Simulation summary

[DFT (r2SCAN)] spinel Ni₃O₄: cell volume per atom = 9.5 A^3/atom
[RPA+ on HSE06's orbitals] diamond-cubic carbon, interstitial Mn diffusion, q = +1: 3D migration barrier = 2.02 eV